Within r2SCAN ΔSCF on r2SCAN+rVV10 geometries, an O atom (in C2F3O2; bonded to C, and to Ti of the surface) of the adsorbed product of the step OH* + CF3COOH → O2CCF3* + H2O on hydroxylated anatase TiO2(001), with 4.7 terminal OH per nm² (coverage 0.78 per nm²) (remark: its lab check passed, but had no case like this; the real surface's full reconstruction is left out; the product may have lower forms) is found to have an O 1s binding energy (referenced to the vacuum level of the adsorbate-free surface, calibrated to one measured line) of 537.75 eV, an O 1s CLS relative to the substrate component of 2.09 eV, an initial-state contribution to the O 1s core-level shift relative to the substrate peak of 0.72 eV and a final-state relaxation term in BE(O 1s) − BE(substrate O 1s) of 1.37 eV. TaCl5 adsorbed on amorphous Si3N4 with 4.3×10¹⁴ cm⁻² NH2 and 4.3×10¹⁴ cm⁻² NH (1.16 nm² supercell) was studied in r2SCAN+rVV10 (remark: not checked against measurements; includes a surface proton's move; one patch of a glass that a learned potential made; the slab has a lower form), where its adsorption energy of the intact molecule, negative when bound equals -1.99 eV. Within transition-state theory on optB88-vdW//r2SCAN+rVV10 (no better than guessing on published processes), the initial uptake of bis(cyclopentadienyl)ruthenium with no inhibitor on clean ruthenium (0001) versus OH-terminated amorphous TiO2 (4.1 OH/nm²) (p_precursor = 10 Pa) (remark: r2SCAN+rVV10 missed its lab check on sticking probabilities; first steps on ideal surfaces, not a film's selectivity; one patch of a glass that a learned potential made; this approach missed its lab check on selectivity; uptake on Ru(0001) may be too high) is found to have a log10 of the ratio of the uptake rate on Ru(0001) to that on TiO2 at 250 °C of 8.3 and a log10 of the ratio of the uptake rate on Ru(0001) to that on TiO2 at 350 °C of 7.7. amorphous InGaZnO4 of low density (4.75 g/cm³) was studied in G0W0 from r2SCAN (remark: a learned potential made the glass; larger cells give narrower gaps), where its computed electronic band gap, tail states included equals 3.23 eV. Within transition-state theory on ωB97M-V//PBE0-D3(BJ), the gas-phase reaction Si(nBu)(NMe2)3 → SiH(NMe2)3 + C4H8 (C4H8: 1-butene) (remark: not checked against measurements) is found to have a log10[k∞(200 °C)/s⁻¹] of -25.1, a log10[k∞(300 °C)/s⁻¹] of -18.5 and a log10[k∞(400 °C)/s⁻¹] of -13.8. Within a mean-field microkinetic model on r2SCAN+rVV10//rev-vdW-DF2 (worse than guessing on published processes), thermal ALD of IrAl on Al/Ir-terminated IrAl(110) from Ir(EtCp)(cod), then Al(CH3)3, then H2 (doses: 10 Pa for 2 s then 100 Pa for 10 s then 100 Pa for 10 s, with 5 s purges, cod: 1,5-cyclooctadiene) (remark: this model missed its lab check; the model has no sink for the precursor's carbon, so any that stays limits growth; no growth of IrAl, with solid Al4C3 favoured; that may be false, as this functional puts deposition too far uphill; not yet steady) is found to have a net GPC (Al, 300 °C) of 0.36 atoms/nm² and a net GPC (Ir, 300 °C) of 0.0094 atoms/nm². Within RPBE, the Σ51 (117)[1-10] symmetric tilt grain boundary in rock-salt TiC (remark: not checked against measurements) is found to have a work of separation of 1.96 J/m2. Substitutional sulfur complexed with substitutional boron (S_{Si}–B_{Si}) in c-silicon (spin-1/2 defect with charge 0 in a roughly C_3v configuration) was studied in PBEsol on HSE06 geometries (remark: probably depends on the cell's size), where its total spin population on the B atoms equals 0.17 electrons, its total spin population on the S atoms equals 0.03 electrons and its total spin population on the Si atoms equals 0.80 electrons.